Task: estimate the rev-vdW-DF2 result for the step in which adsorbed AlI₃ and adsorbed CuI react to give adsorbed AlI₄ and adsorbed Cu on Al-terminated θ-CuAl₂(001) (remark: this method missed its lab check; further bonds break past the saddle).
Answer: activation energy E_a (reference: reactants adsorbed separately) 0.92 eV

Task: estimate the rev-vdW-DF2 result for the Ru_Pt defect 4.0 Å beneath the Si-terminated (011) surface of PtSi (lattice constants ordered b < a < c) (remark: this method missed its lab check on pure metals).
Answer: formation energy of substitutional Ru on the Pt site (referenced to the elemental solids) -0.15 eV

Task: estimate the PBEsol ΔSCF on r2SCAN geometries result for an added N atom (bonded to 2 W at 2.03 to 2.14 Å and 2 Hf at 2.13 to 2.15 Å; 1.7 Å into the monoclinic HfO2(010) from the electrode's outer plane) at N on O's site (1.7 Å into the monoclinic HfO2(010) from the electrode's outer plane) in a stack of sandwich of m-phase HfO₂(010) between tungsten (110) slabs (oxygen content raised by 5.6 atoms per nm²) (remark: atoms' shifts narrowly missed their lab check; one small model of the interface; the oxide's binding energies are probably too high).
Answer: E_B(N 1s) relative to E_F, calibrated to one measured peak 396.83 eV

Task: estimate the RPBE ΔSCF on r2SCAN+rVV10 geometries result for a surface Ru atom (bonded to 9 Ru, and to 2 C of the adsorbate; 0.1 Å above the adsorbate-free surface's top heavy atom) beside intact adsorbed C2H4 on clean Ru(0001) surface (adsorbed at a surface density of 0.99 × 10¹⁴ per cm²).
Answer: E_B(Ru 3d5/2) (E_F = 0, calibrated to one experimental line) 279.88 eV and Ru 3d5/2 core-level shift with respect to the substrate line -0.12 eV

Q: What does PBEsol + defect scattering theory give for a missing Y atom (V(Y)) in orthorhombic YSi in Cmcm (remark: not checked against measurements)?
A: The Tr(Δρ_0)/(3c) (c → 0) is 54.3 μΩ cm per at.%.

Q: What does PBE0-D3(BJ)//ωB97X-D3(BJ) give for the gas-phase dissociative ionization e⁻ + IrMe(CO)2 → Ir(CO)2 + CH3⁺ + 2 e⁻ (remark: not checked against measurements)?
A: The reaction threshold energy from thermochemistry at 0 K is 12.38 eV.

Task: estimate the DFT (LDA) result for layered hexagonal (held flat) GaN with Y on 8.33% of the cation sites (clamped to the wurtzite phase's (0001) plane at -2% biaxial strain, one quasi-random Ga44Y4N48 cell) (remark: not checked against measurements).
Answer: total energy relative to the wurtzite-structure film 593.2 meV per formula unit

Task: estimate the DFT (r2SCAN) result for Ti-adsorbed fcc Ir(111), 1 Ti atom per simulation cell (slab cell with in-plane area A = 102 Å^2) (remark: not checked against measurements).
Answer: share of surface-reflected electrons that conserve k∥ 0.67 and interband reflection probability of electrons 0.45